- NH3 adsorbed on the hydroxylated (-111) surface of monoclinic HfO2 carrying 2.3 terminal OH, 2.3 bridging OH and 2.3 H2O per nm², non-dissociative adsorption, θ = 0.76 nm⁻²: r2SCAN+rVV10 shortest bond from adsorbate N to surface Hf 2.37 Å, largest change in N-H bond length on adsorption 0.005 Å